DFT results

When MoO2Cl2 adsorbed on a full inhibitor layer of dichlorodimethylsilane (bound by SiMe2Cl2 + H* → SiC2H6Cl* + HCl; 2.8 per nm²) on amorphous SiO2 with 4.1 OH per 100 Å² of surface (in-plane cell area 1.45 nm²) is calculated with r2SCAN+rVV10 (remark: one patch of a glass that a learned potential made; the slab has a lower form), the minimum Mo(molecule)–H(inhibitor) distance is 3.15 Å, the precursor Mo height above the top non-hydrogen atom of the undisturbed layer is 1.0 Å and the adsorbate net charge from Bader analysis is -0.01 e.
When MoO2Cl2 adsorbed on a full inhibitor layer of butyl(dimethylamino)dimethylsilane (bound by SiMe2(nBu)(NMe2) + H* → SiC6H15* + C2H7N; 2.7 per nm²) on amorphous Al2O3 with 7.2 OH per 100 Å² of surface (in-plane cell area 1.11 nm²) is calculated with r2SCAN+rVV10 (remark: one patch of a glass that a learned potential made; the slab has a lower form), the minimum Mo(molecule)–H(inhibitor) distance is 3.23 Å, the precursor Mo height above the top non-hydrogen atom of the undisturbed layer is -0.2 Å and the adsorbate net charge from Bader analysis is -0.02 e.
When MoO2Cl2 adsorbed on a full inhibitor layer of bis(dimethylamino)dimethylsilane (bound by SiMe2(NMe2)2 → SiC6H17N2* + ½ H2; 2.0 per nm²) on bare Mo(110) (1.54 nm² cell) is calculated with r2SCAN+rVV10 (remark: the adsorbed precursor is ionized, so this holds only at about one per cell), the minimum Mo(molecule)–H(inhibitor) distance is 2.86 Å, the precursor Mo height above the top non-hydrogen atom of the undisturbed layer is 0.4 Å and the adsorbate net charge from Bader analysis is -0.83 e.
When MoOF4 adsorbed on a full inhibitor layer of acetylacetone (enol) (bound by Hacac → C5H7O2* + ½ H2; 2.7 per nm²) on bare W(110) slab (in-plane cell area 1.48 nm²) is calculated with r2SCAN+rVV10 (remark: the adsorbed precursor is ionized, so this holds only at about one per cell), the minimum Mo(molecule)–H(inhibitor) distance is 2.81 Å, the precursor Mo height above the top non-hydrogen atom of the undisturbed layer is 2.3 Å and the adsorbate net charge from Bader analysis is -0.65 e.
When MoO2Cl2 adsorbed on a full inhibitor layer of 3-hexyne (bound by hexyne → C6H9* + ½ H2; 3.2 per nm²), less one molecule per cell, on bare Ru(0001) slab (in-plane cell area 1.57 nm²) is calculated with r2SCAN+rVV10, the minimum Mo(molecule)–H(inhibitor) distance is 3.16 Å, the precursor Mo height above the top non-hydrogen atom of the undisturbed layer is 2.1 Å and the adsorbate net charge from Bader analysis is -0.33 e.
We ran r2SCAN+rVV10 on MoCl5 adsorbed on a full inhibitor layer of ethanol (bound by EtOH + OH* → C2H5O* + H2O; 5.6 per nm²) on Cu2O(100) surface bearing 5.6 bridging OH groups per nm², representing the native oxide of copper (in-plane cell area 1.43 nm²) (remark: the adsorbed precursor is ionized, so this holds only at about one per cell) and found that its minimum Mo(molecule)–H(inhibitor) distance is 2.84 Å, its precursor Mo height above the top non-hydrogen atom of the undisturbed layer is 3.1 Å and its adsorbate net charge from Bader analysis is -0.61 e.
When MoO2Cl2 adsorbed on a full inhibitor layer of butylphosphonic acid (bound by BuPO3H2 + H* → PC4H10O3* + H2; 5.1 per nm²) on dimerized Si(100)-(2×1) surface saturated with one H atom per dimer atom (in-plane cell area 1.18 nm²) is calculated with r2SCAN+rVV10, the minimum Mo(molecule)–H(inhibitor) distance is 3.12 Å and the precursor Mo height above the top non-hydrogen atom of the undisturbed layer is 1.7 Å.
We ran r2SCAN+rVV10 on MoO2Cl2 adsorbed on a full inhibitor layer of trimethoxy(propyl)silane (bound by Si(nPr)(OMe)3 + H* → SiC5H13O2* + CH4O; 2.3 per nm²) on hydroxylated m-ZrO2(-111) with 4.5 × 10¹⁴ bridging OH/cm² (in-plane cell area 1.33 nm²) and found that its minimum Mo(molecule)–H(inhibitor) distance is 3.21 Å, its precursor Mo height above the top non-hydrogen atom of the undisturbed layer is 0.8 Å and its adsorbate net charge from Bader analysis is -0.02 e.